Simulation summary

According to optB88-vdW//rev-vdW-DF2, CHC* → C2* + H* on Si-terminated HfSi(210) (b < c < a) (remark: the same calculation in rev-vdW-DF2 missed its lab check) has an activation barrier relative to the adsorbed reactant of 1.00 eV.
At the rev-vdW-DF2 level, the reaction (Cp)* → cyclo[CCHCHCHCH]* + H* on Al/Ni-terminated NiAl(110) precovered with 12.8 Al per nm² (0.94 nm² cell) (remark: this method missed its lab check on clean surfaces' barriers; the surface itself rearranges) shows an activation barrier relative to the adsorbed reactant of 1.63 eV.